DFT results

| compound | symmetry | case | method | remark | surface energy σ [J m-2] |
|---|---|---|---|---|---|
| Ru5Ni2 | R-3m | (10-11) surface, 11.4 Å film | PET-MAD-S 1.6 (machine-learned potential) | - | 2.74 |
| Ir3Zn2 | R-3m | (10-11) surface, 9.4 Å film | SOGGA | doubtful: it includes the strain energy of another functional's geometry | 2.69 |